First-principles data

## wurtzite ZnO (P63mc), In on Zn's site next to N on O's site, charge +1, spin 1/2, about C1 symmetry, nucleus: Zn with 3 O at 1.95 to 1.99 Å and 1 N at 1.99 Å, 1.99 Å from the atom with the most spin
DD-PBE0 on HSE06 geometries results
zinc-67 nuclear quadrupole coupling constant (NQCC): -8.49 MHz
net spin within the atom's Voronoi cell: 0.024 electrons